Simulation summary

crystal & space group & functional & density of states N(E) averaged over approximately E_F ± 0.4 eV [states/eV per atom] \\
\hline
Sn3Si3C4Ge2 & P3m1 & rVV10 & 0.137 \\